DFT results

When the band of the antisymmetric deformation of CH3 bonded to O (mixed with the antisymmetric deformation of CH3 bonded to C; 2 modes per cell) at the reacting site after the step O-H* + Hf(MeCp)2Me(OMe) → O-Hf(MeCp)2(OMe)* + CH4 on hydroxylated α-cristobalite SiO2(101) (single silanols, 4.9 OH/nm²) (1.6 nm² per periodic cell) is calculated with rev-vdW-DF2 (remark: such values missed their lab check in r2SCAN+rVV10; the product may have lower forms), the intensity-weighted band center in the harmonic approximation is 1444 1/cm.
When the band of the rock of NH2 bonded to Si (one mode per cell) at the reacting site after the step NH3(g) → NH2* + H* (at the two atoms of one dimer (bare Si and bare Si)) on clean Si(001)-2×1 (2.4 nm² cell) is calculated with r2SCAN+rVV10 (remark: the product may have lower forms), the ω_harm is 812 1/cm and the harmonic band position after H → D exchange is 630 1/cm.
When the band of the Si-N stretch of NH2 bonded to Si (mixed with the motion of the slab's own bonds; 4 modes per cell) at the reacting site before the step N-H* + MoF6 → N-MoF5* + HF on β-Si3N4(0001) surface terminated with 6.0 NH2 and 6.0 NH per nm² (1.5 nm² per periodic cell) is calculated with rev-vdW-DF2 (remark: such values missed their lab check in r2SCAN+rVV10), the intensity-weighted band center in the harmonic approximation is 808 1/cm.
When the band of the bend of OH bonded to two Hf (the 4th highest in wavenumber of 4 such; one mode per cell) at the reacting site after the step O-H* + Hf(OMe)4 → O-Hf(OMe)3* + MeOH on HfO2(-111) (monoclinic, hydroxylated, terminal OH 2.3/nm², bridging OH 2.3/nm²) (1.3 nm² per periodic cell) is calculated with r2SCAN+rVV10 (remark: such values missed their lab check in r2SCAN+rVV10; the product may have lower forms), the ω_harm is 772 1/cm.
When a phosphorus atom occupying a carbon lattice site complexed with hydrogen at an interstitial site (P(C)–H(i)) in 4H-carborundum (4H polytype, charge 0, Cs symmetry, local vibrational mode: the 2nd highest of 3) is calculated with RPBE at r2SCAN's lattice, the harmonic vibrational wavenumber is 1426 1/cm.